Relaxed structures from a DFT study of Be on Ga's site next to O on As's site in GaAs (F-43m)

They can include metastable forms, forms that only their symmetry keeps from distorting, and reference structures, such as a clean host or a free molecule. Many lattices were held, and may come from another functional. Learned potentials proposed many of the starting structures, and made any amorphous part.

A supercell with the defect (31 As, 1 Be, 31 Ga and 1 O atoms), relaxed in r2SCAN:
64
Lattice="0 0 -11.3358 11.3362 0 0 0 -11.3362 0" pbc="T T T"
Ga 5.657 -11.326 -11.327
Ga 8.496 -8.495 -11.331
Ga 11.325 -5.656 -11.326
Be 11.026 -11.025 -11.006
As 1.319 -9.956 -9.967
As 1.405 -4.152 -10.015
As 4.153 -1.405 -10.015
As 9.956 -1.318 -9.967
As 7.067 -9.908 -9.905
As 4.228 -7.102 -9.947
As 9.908 -7.067 -9.905
As 7.102 -4.227 -9.947
Ga 2.823 -5.635 -8.565
Ga 5.636 -2.822 -8.565
Ga 2.771 -11.325 -8.539
Ga 8.49 -11.331 -8.489
Ga 5.642 -8.492 -8.495
Ga 11.332 -8.489 -8.489
Ga 8.493 -5.641 -8.495
Ga 11.325 -2.77 -8.539
As 4.228 -9.946 -7.101
As 9.906 -9.905 -7.065
As 1.428 -7.074 -7.075
As 7.087 -7.087 -7.087
As 4.265 -4.264 -7.126
As 9.945 -4.228 -7.101
As 1.41 -1.41 -7.075
As 7.074 -1.428 -7.075
Ga 5.655 -11.332 -5.654
Ga 11.324 -11.324 -5.65
Ga 5.675 -5.676 -5.679
Ga 11.332 -5.655 -5.655
Ga 2.855 -2.855 -5.71
Ga 2.827 -8.562 -5.636
Ga 8.492 -8.491 -5.642
Ga 8.562 -2.826 -5.636
As 4.266 -7.123 -4.262
As 7.122 -4.265 -4.262
As 1.413 -10.01 -4.156
As 7.102 -9.945 -4.223
As 9.945 -7.101 -4.223
As 1.465 -4.249 -4.25
As 4.249 -1.465 -4.25
As 10.011 -1.414 -4.155
Ga 2.854 -5.705 -2.857
Ga 5.703 -2.855 -2.856
Ga 8.542 -11.328 -2.773
Ga 5.636 -8.56 -2.823
Ga 11.327 -8.542 -2.773
Ga 8.56 -5.634 -2.823
Ga 0.286 -2.721 -2.722
Ga 2.722 -0.283 -2.722
O 1.734 -1.732 -1.725
As 4.25 -4.252 -1.465
As 4.157 -10.016 -1.41
As 1.411 -7.076 -1.414
As 7.079 -7.079 -1.426
As 10.016 -4.157 -1.41
As 7.075 -1.412 -1.415
As 9.971 -9.973 -1.309
Ga 2.725 -2.725 -0.279
Ga 2.776 -8.538 -0.001
Ga 5.658 -5.657 -0.002
Ga 8.539 -2.774 -0.002

A supercell with the defect (31 As, 1 Be, 31 Ga and 1 O atoms), relaxed in HSE06:
64
Lattice="0 0 -11.3358 11.3362 0 0 0 -11.3362 0" pbc="T T T"
Ga 5.659 -11.327 -11.327
Ga 8.496 -8.496 -11.331
Ga 11.327 -5.658 -11.327
Be 11.02 -11.019 -11.002
As 1.316 -9.956 -9.966
As 1.407 -4.152 -10.017
As 4.152 -1.407 -10.018
As 9.957 -1.315 -9.967
As 7.067 -9.907 -9.905
As 4.227 -7.102 -9.947
As 9.907 -7.066 -9.905
As 7.102 -4.225 -9.947
Ga 2.823 -5.635 -8.565
Ga 5.635 -2.822 -8.564
Ga 2.772 -11.327 -8.541
Ga 8.491 -11.331 -8.489
Ga 5.642 -8.493 -8.494
Ga 11.331 -8.49 -8.489
Ga 8.493 -5.642 -8.494
Ga 11.327 -2.771 -8.542
As 4.227 -9.945 -7.101
As 9.905 -9.904 -7.064
As 1.429 -7.074 -7.076
As 7.086 -7.086 -7.086
As 4.264 -4.263 -7.125
As 9.945 -4.226 -7.101
As 1.41 -1.41 -7.077
As 7.074 -1.428 -7.075
Ga 5.656 -11.332 -5.655
Ga 11.325 -11.325 -5.652
Ga 5.675 -5.674 -5.677
Ga 11.333 -5.656 -5.656
Ga 2.855 -2.854 -5.709
Ga 2.826 -8.561 -5.635
Ga 8.492 -8.491 -5.64
Ga 8.561 -2.826 -5.635
As 4.265 -7.122 -4.262
As 7.122 -4.264 -4.262
As 1.415 -10.012 -4.155
As 7.101 -9.945 -4.222
As 9.945 -7.101 -4.223
As 1.464 -4.249 -4.25
As 4.249 -1.464 -4.25
As 10.012 -1.415 -4.155
Ga 2.854 -5.704 -2.856
Ga 5.703 -2.854 -2.855
Ga 8.544 -11.329 -2.773
Ga 5.634 -8.559 -2.822
Ga 11.329 -8.544 -2.773
Ga 8.56 -5.634 -2.822
Ga 0.287 -2.72 -2.72
Ga 2.72 -0.287 -2.72
O 1.733 -1.733 -1.725
As 4.25 -4.251 -1.464
As 4.157 -10.017 -1.412
As 1.412 -7.077 -1.415
As 7.079 -7.079 -1.427
As 10.018 -4.157 -1.412
As 7.076 -1.412 -1.416
As 9.971 -9.972 -1.308
Ga 2.724 -2.723 -0.283
Ga 2.776 -8.541 -0.001
Ga 5.66 -5.659 -0.001
Ga 8.542 -2.775 -0.001

A supercell with the defect (31 As, 1 Be, 31 Ga and 1 O atoms), relaxed in PBEsol:
64
Lattice="0 0 -11.3358 11.3362 0 0 0 -11.3362 0" pbc="T T T"
Ga 5.659 -11.326 -11.326
Ga 8.499 -8.499 -11.332
Ga 11.326 -5.659 -11.325
Be 11.026 -11.026 -11.004
As 1.318 -9.955 -9.969
As 1.404 -4.151 -10.017
As 4.15 -1.404 -10.018
As 9.955 -1.317 -9.97
As 7.068 -9.907 -9.904
As 4.227 -7.102 -9.948
As 9.906 -7.068 -9.904
As 7.102 -4.226 -9.947
Ga 2.822 -5.634 -8.566
Ga 5.634 -2.821 -8.566
Ga 2.771 -11.325 -8.54
Ga 8.492 -11.332 -8.489
Ga 5.642 -8.492 -8.494
Ga 11.332 -8.491 -8.489
Ga 8.492 -5.641 -8.494
Ga 11.325 -2.771 -8.54
As 4.227 -9.946 -7.102
As 9.904 -9.904 -7.065
As 1.428 -7.073 -7.075
As 7.086 -7.087 -7.086
As 4.264 -4.264 -7.127
As 9.945 -4.227 -7.102
As 1.407 -1.408 -7.076
As 7.073 -1.428 -7.075
Ga 5.656 -11.33 -5.655
Ga 5.674 -5.674 -5.678
Ga 11.33 -5.656 -5.656
Ga 2.854 -2.854 -5.713
Ga 11.323 -11.323 -5.65
Ga 2.827 -8.562 -5.634
Ga 8.491 -8.49 -5.639
Ga 8.562 -2.827 -5.634
As 4.265 -7.122 -4.262
As 7.122 -4.265 -4.262
As 1.465 -4.249 -4.253
As 4.249 -1.465 -4.252
As 1.417 -10.01 -4.154
As 7.101 -9.945 -4.221
As 9.945 -7.1 -4.222
As 10.011 -1.416 -4.154
Ga 2.853 -5.704 -2.856
Ga 5.704 -2.853 -2.856
Ga 8.543 -11.328 -2.774
Ga 5.633 -8.559 -2.821
Ga 11.328 -8.543 -2.774
Ga 8.561 -5.631 -2.821
Ga 0.292 -2.718 -2.719
Ga 2.719 -0.291 -2.718
O 1.729 -1.728 -1.717
As 4.252 -4.253 -1.466
As 4.156 -10.019 -1.411
As 1.411 -7.075 -1.415
As 7.081 -7.079 -1.427
As 10.02 -4.154 -1.411
As 7.075 -1.411 -1.415
As 9.976 -9.976 -1.307
Ga 2.723 -2.724 -0.284
Ga 2.778 -8.54 -0.002
Ga 5.661 -5.66 0
Ga 8.54 -2.777 -0.002

A supercell with the defect (31 As, 1 Be, 31 Ga and 1 O atoms), relaxed in RPBE:
64
Lattice="0 0 -11.3358 11.3362 0 0 0 -11.3362 0" pbc="T T T"
Ga 5.661 -11.325 -11.324
Ga 11.324 -5.661 -11.324
Be 11.055 -11.053 -11.028
As 1.318 -9.974 -9.986
As 1.406 -4.154 -10.011
As 4.154 -1.406 -10.011
As 9.974 -1.316 -9.988
As 7.073 -9.908 -9.905
As 4.227 -7.103 -9.948
As 9.908 -7.073 -9.905
As 7.104 -4.226 -9.949
Ga 2.822 -5.635 -8.566
Ga 5.636 -2.821 -8.566
Ga 2.771 -11.325 -8.54
Ga 0.004 -8.501 -8.5
Ga 5.643 -8.492 -8.496
Ga 8.492 -5.643 -8.496
Ga 11.325 -2.771 -8.541
Ga 8.502 -0.004 -8.5
As 4.228 -9.945 -7.103
As 9.905 -9.905 -7.07
As 1.43 -7.076 -7.078
As 7.086 -7.086 -7.086
As 4.264 -4.263 -7.125
As 9.945 -4.227 -7.104
As 1.408 -1.408 -7.074
As 7.077 -1.43 -7.078
Ga 5.656 -11.331 -5.655
Ga 11.321 -11.321 -5.653
Ga 5.673 -5.672 -5.677
Ga 11.331 -5.656 -5.655
Ga 2.853 -2.852 -5.708
Ga 2.826 -8.56 -5.635
Ga 8.491 -8.491 -5.642
Ga 8.561 -2.825 -5.635
As 4.265 -7.12 -4.261
As 7.121 -4.265 -4.261
As 1.417 -10.006 -4.157
As 7.104 -9.946 -4.221
As 9.946 -7.104 -4.222
As 1.456 -4.242 -4.245
As 4.242 -1.456 -4.245
As 10.007 -1.417 -4.157
Ga 2.852 -5.699 -2.856
Ga 5.699 -2.852 -2.856
Ga 8.546 -11.328 -2.772
Ga 5.634 -8.56 -2.821
Ga 11.328 -8.546 -2.772
Ga 8.56 -5.634 -2.821
Ga 0.27 -2.71 -2.711
Ga 2.711 -0.269 -2.711
O 1.686 -1.686 -1.675
As 4.244 -4.244 -1.457
As 4.159 -10.014 -1.412
As 1.411 -7.073 -1.416
As 7.085 -7.084 -1.429
As 10.014 -4.159 -1.413
As 7.073 -1.411 -1.417
As 9.996 -9.996 -1.302
Ga 2.715 -2.715 -0.263
Ga 2.777 -8.539 -0.004
Ga 8.509 -8.509 -0.003
Ga 5.661 -5.66 -0.003
Ga 8.54 -2.776 -0.005
